Calculations on ZrAuCsN2 (space group P-4m2) with PBE yield a volume of 22.6 A^3/atom.
With rev-vdW-DF2, we obtain for HfSnS3Se (space group Cm) a volume of 23.6 A^3/atom.
With LDA, we obtain for MoYSe3 (space group P3m1) a volume of 25.3 A^3/atom.
With PBE, we obtain for PbGe3TeSe3 (space group Cm) a volume of 28.1 A^3/atom.